Simulation summary

gas-phase dissociative electron attachment e⁻ + 1,3,5-C6H3F3 → C6H3F2 (SMILES Fc1c[c]cc(F)c1) + F⁻, parent molecule: 1,3,5-trifluorobenzene; ωB97M-V//ωB97X-D3(BJ) (remark: not checked against measurements); thermodynamic threshold energy at 0 K 2.15 eV
gas-phase dissociative ionization e⁻ + SnMe3(OPh) → SnMe2(OPh) + CH3⁺ + 2 e⁻; ωB97M-V//ωB97X-D3(BJ) (remark: not checked against measurements); thermodynamic threshold energy at 0 K 12.69 eV
the gas-phase dissociative ionization e⁻ + SnH2(OH)2 → SnH(OH)2⁺ + H + 2 e⁻; CCSD(T)//ωB97X-D3(BJ) (remark: not checked against measurements); thermodynamic threshold energy at 0 K 10.76 eV
gas-phase ion-pair formation e⁻ + CH2NMe2 → NMe2⁺ + CH2⁻ + e⁻, parent molecule: dimethylaminomethyl radical; r²SCAN-D4//ωB97X-D3(BJ) (remark: not checked against measurements; a ground state's spin is unsure; the ion is taken intact, though it has a lower isomer); thermodynamic threshold energy at 0 K 11.90 eV
electron-induced dipolar dissociation of gaseous BCl$_{2}$(NH$_{2}$) into Cl⁻ and BCl(NH$_{2}$)⁺; CCSD(T)//ωB97X-D3(BJ) (remark: not checked against measurements); thermodynamic threshold energy at 0 K 8.48 eV
the gas-phase dissociative electron attachment e⁻ + NiFCl → NiF⁻ + Cl; PBE0-D3(BJ)//ωB97X-D3(BJ) (remark: not checked against measurements; a ground state's spin is unsure); thermodynamic threshold energy at 0 K 2.76 eV
gas-phase ion-pair formation e⁻ + GeH(NMe2) → GeH⁺ + NMe2⁻ + e⁻; B2GP-PLYP-D3(BJ)//ωB97X-D3(BJ) (remark: not checked against measurements); thermodynamic threshold energy at 0 K 10.67 eV
the gas-phase ion-pair formation e⁻ + Ga(CH2tBu)Cl2 → GaCl2⁻ + CH2tBu⁺ (rearranged) + e⁻; ωB97M-V//ωB97X-D3(BJ) (remark: not checked against measurements); thermodynamic threshold energy at 0 K 6.41 eV
fragmentation of an isolated TiCl$_{4}$(CO) molecule into TiCl$_{4}$⁻ and CO upon electron attachment; B2GP-PLYP-D3(BJ)//ωB97X-D3(BJ) (remark: not checked against measurements); thermodynamic threshold energy at 0 K -2.62 eV
gas-phase AlH$_{2}$⁺ production via e⁻ + AlH$_{2}$(PH$_{3}$) → AlH$_{2}$⁺ + PH$_{3}$ + 2e⁻; ωB97M-V//ωB97X-D3(BJ) (remark: not checked against measurements); thermodynamic threshold energy at 0 K 7.46 eV
reaction InBr$_{2}$I(g) + e⁻ → InBr$_{2}$(g) + I⁻(g); PBE0-D3(BJ)//ωB97X-D3(BJ) (remark: not checked against measurements); thermodynamic threshold energy at 0 K -0.40 eV
electron-induced dipolar dissociation of gaseous GeH$_{4}$ into H⁻ and GeH$_{3}$⁺; CCSD(T)//ωB97X-D3(BJ) (remark: not checked against measurements); thermodynamic threshold energy at 0 K 10.86 eV
dissociative electron ionization of gaseous Fe(allyl) to Fe⁺, an allyl radical and 2 electrons; r²SCAN-D4//ωB97X-D3(BJ) (remark: not checked against measurements; a ground state's spin is unsure); thermodynamic threshold energy at 0 K 9.44 eV
gas-phase ion-pair formation e⁻ + GeN → Ge⁻ + N⁺ + e⁻, parent molecule: germanium mononitride; B2GP-PLYP-D3(BJ)//ωB97X-D3(BJ) (remark: not checked against measurements; spin-contaminated); thermodynamic threshold energy at 0 K 16.66 eV
the gas-phase ion-pair formation e⁻ + NbOCl → NbCl⁺ + O⁻ + e⁻; PBE0-D3(BJ)//ωB97X-D3(BJ) (remark: not checked against measurements); thermodynamic threshold energy at 0 K 13.18 eV
gas-phase dissociative electron attachment e⁻ + c-C4H7F → C4H6F⁻ (SMILES F[C]1CCC1) + H, parent molecule: fluorocyclobutane; CCSD(T)//ωB97X-D3(BJ) (remark: not checked against measurements); thermodynamic threshold energy at 0 K 3.84 eV